DFT results

Crystal	Space group	Theory	Result
Rh4CuAl3	R-3m	DFT-r2SCAN	absorptive part of the interband relative permittivity at 0.5 eV 27; absorptive part of the interband relative permittivity at 0.75 eV 24; absorptive part of the interband relative permittivity at 1 eV 24; absorptive part of the interband relative permittivity at 1.25 eV 25; absorptive part of the interband relative permittivity at 1.5 eV 22; absorptive part of the interband relative permittivity at 2 eV 16
Sr4InAl3	Pmm2	DFT-r2SCAN	absorptive part of the interband relative permittivity at 0.5 eV 24; absorptive part of the interband relative permittivity at 0.75 eV 15; absorptive part of the interband relative permittivity at 1 eV 20; absorptive part of the interband relative permittivity at 1.25 eV 21; absorptive part of the interband relative permittivity at 1.5 eV 16; absorptive part of the interband relative permittivity at 2 eV 11
tetragonal Ta4WGeB2	I4/mcm, tetragonal	DFT-r2SCAN	absorptive part of the interband relative permittivity at 0.5 eV 56; absorptive part of the interband relative permittivity at 0.75 eV 50; absorptive part of the interband relative permittivity at 1 eV 38; absorptive part of the interband relative permittivity at 1.25 eV 31; absorptive part of the interband relative permittivity at 1.5 eV 25; absorptive part of the interband relative permittivity at 2 eV 21
LaIn8	I4/mmm	DFT-r2SCAN	absorptive part of the interband relative permittivity at 3 eV 8.6; absorptive part of the interband relative permittivity at 5 eV 2.3
tetragonal YMg2GeN	P4/mmm, tetragonal	DFT-r2SCAN	absorptive part of the interband relative permittivity at 0.5 eV 16; absorptive part of the interband relative permittivity at 0.75 eV 12; absorptive part of the interband relative permittivity at 1 eV 11; absorptive part of the interband relative permittivity at 1.25 eV 11; absorptive part of the interband relative permittivity at 1.5 eV 9.8; absorptive part of the interband relative permittivity at 2 eV 12
Li4RhH6	R-3c	DFT-r2SCAN	absorptive part of the interband relative permittivity at 3 eV 0.89; absorptive part of the interband relative permittivity at 5 eV 4.3
cubic NbNiCuZn	F-43m, cubic	DFT-r2SCAN	absorptive part of the interband relative permittivity at 0.5 eV 17; absorptive part of the interband relative permittivity at 0.75 eV 64; absorptive part of the interband relative permittivity at 1 eV 45; absorptive part of the interband relative permittivity at 1.25 eV 33; absorptive part of the interband relative permittivity at 1.5 eV 24; absorptive part of the interband relative permittivity at 2 eV 25
hexagonal La3RhIn3Ge2	P-62m, hexagonal	DFT-r2SCAN	absorptive part of the interband relative permittivity at 0.5 eV 9.7; absorptive part of the interband relative permittivity at 0.75 eV 14; absorptive part of the interband relative permittivity at 1 eV 19; absorptive part of the interband relative permittivity at 1.25 eV 23; absorptive part of the interband relative permittivity at 1.5 eV 31; absorptive part of the interband relative permittivity at 2 eV 26